DFT results

With RPBE at r2SCAN's lattice, we obtain for a defect pair of a substitutional Sn impurity and a substitutional B impurity in C (No. 227) (charge +1, C3v symmetry, atom: the defect's B, with 3 C and 1 Sn as neighbours) an ωE (stiffest axis, all other atoms clamped) of 995 cm⁻¹.
With r2SCAN meta-GGA, we obtain for a defect pair of H in an interstitial position and H in an interstitial position in α-quartz GeO2 (charge 0, C2 symmetry, atom: one of the defect's two H, with 1 H as neighbours) an ωE (stiffest axis, all other atoms clamped) of 3168 cm⁻¹, an Einstein-oscillator wavenumber ν̃_E for one atom vibrating along its second-stiffest axis in an otherwise rigid lattice of 706 cm⁻¹ and a single-atom vibrational frequency in the softest direction with all other atoms frozen of 476 cm⁻¹.
With HSE06 at r2SCAN's lattice, we obtain for a defect pair of a S-for-As substitution and a Cu-for-Ga substitution in zincblende GaAs (charge -1, C3v symmetry, atom: the defect's S, with 1 Cu and 3 Ga as neighbours) a largest wavenumber from the one-atom partial Hessian (rest of the 64-site supercell frozen, one k-point) of 263 cm⁻¹.
Calculations on a defect pair of H in an interstitial position and a Na-for-Cd substitution in zincblende CdTe (No. 216) (charge 0, C3v symmetry, atom: the defect's Na, with 6 Te, 3 Cd and 1 H as neighbours) with r2SCAN meta-GGA yield an ωE (stiffest axis, all other atoms clamped) of 179 cm⁻¹, an Einstein-oscillator wavenumber ν̃_E for one atom vibrating along its second-stiffest axis in an otherwise rigid lattice of 179 cm⁻¹ and a single-atom vibrational frequency in the softest direction with all other atoms frozen of 121 cm⁻¹.
Calculations on N on O's site next to Si on Hf's site in HfO2 (Pca21) (charge -1, at a 4-fold site of O, C1 symmetry, atom: the defect's N, with 1 Si, 3 Hf and 2 O as neighbours) with r2SCAN meta-GGA (remark: the structure may be metastable in r2SCAN) yield an ωE (stiffest axis, all other atoms clamped) of 749 cm⁻¹, an Einstein-oscillator wavenumber ν̃_E for one atom vibrating along its second-stiffest axis in an otherwise rigid lattice of 537 cm⁻¹ and a single-atom vibrational frequency in the softest direction with all other atoms frozen of 479 cm⁻¹.
With r2SCAN meta-GGA, we obtain for a defect pair of antisite P on the In sublattice and antisite P on the In sublattice in cubic InP (No. 216) (charge -2, C1 symmetry, atom: the other of the defect's two P, with 3 P as neighbours) (remark: further local modes may be missing) an ωE (stiffest axis, all other atoms clamped) of 370 cm⁻¹, an Einstein-oscillator wavenumber ν̃_E for one atom vibrating along its second-stiffest axis in an otherwise rigid lattice of 330 cm⁻¹ and a single-atom vibrational frequency in the softest direction with all other atoms frozen of 269 cm⁻¹.